DFT results

Cu3Cd (Pm-3m, No. 221)
functional: HSE06
remark: doubtful
mean magnitude of the group velocity on the Fermi surface: 12.48 10⁵ m/s

InSnSb2 (R-3m, No. 166)
functional: PBEsol
mean magnitude of the group velocity on the Fermi surface: 9.877 10⁵ m/s
Voigt–Reuss–Hill shear modulus: 21.77 GPa
Hill Young's modulus EH: 58.02 GPa
elastic modulus C11: 88.03 GPa
elastic modulus C12: 35.21 GPa
elastic modulus C13: 50.16 GPa